First-principles data

Crystal; System; Functional; Remark; lg(k_fwd/s⁻¹) at 200 °C; lg(k_fwd/s⁻¹) at 300 °C; lg(k_fwd/s⁻¹) at 400 °C; lg(k_rev/s⁻¹) at 300 °C, site-normalised, unit coverages; log₁₀ of the surface reaction probability per collision from the gas phase at 300 °C
reaction Rh(cod)(Cp)* → Rh(cyclo[CCHCHCHCH])(cod)* + H* on Rh(211); cod: 1,5-cyclooctadiene; harmonic transition-state theory on r2SCAN+rVV10//rev-vdW-DF2; "the same calculation in rev-vdW-DF2 missed its lab check on barriers; the slab's lower magnetic state isn't used"; 10.7; 11.1; 11.5; -0.6; 0.0